First-principles data

Within HSE06 on r2SCAN geometries, an O atom (bonded to 1 In and 3 Zn; 3.49 Å from the defect) at interstitial H (charge +1; as a hydroxyl; nearest metals Zn at 2.5 Å, In at 2.6 Å, In at 2.6 Å, Zn at 2.6 Å and Zn at 2.9 Å) in amorphous In-Zn-O with In:Zn = 1:1 (remark: such values missed their lab check; a learned potential made the glass; includes a lasting rearrangement of the glass) is found to have a NQCC C_Q for ¹⁷O of 3.53 MHz.